With PBE+D3, we obtain for rhombohedral CdZnTe2 (space group R3m) a calculated direct gap E_g,dir of 0.840 eV.
With HSE06@PBE, we obtain for rhombohedral CaCN2 (space group R-3m) (at 8 GPa) a calculated direct gap E_g,dir of 5.627 eV.
With HSE06@PBE, we obtain for tetragonal CdPbS2 (space group P-4m2) (on the lattice of CdHgS2) a calculated direct gap E_g,dir of 1.729 eV.
With MS2, we obtain for Ge3Si (space group P-4m2) a calculated direct gap E_g,dir of 0.949 eV.
Calculations on trigonal Hf2N2S (space group P-3m1) (at 12 GPa) with HSE06@PBE yield a calculated direct gap E_g,dir of 2.960 eV.
With HSE06+D3(BJ), we obtain for trigonal CaGaSiH (space group P3m1) a calculated direct gap E_g,dir of 1.813 eV.
Calculations on akimotoite (MgSiO3) (space group R-3) with DFT-LDA yield a calculated direct gap E_g,dir of 6.142 eV. Experiment gives MgSiO3 (enstatite, Pbca) a band gap of 8.8 eV (300 K, normal-incidence specular reflectance).
With HSE, we obtain for T2-MgAl2C2 (space group P-3m1) a calculated direct gap E_g,dir of 3.935 eV.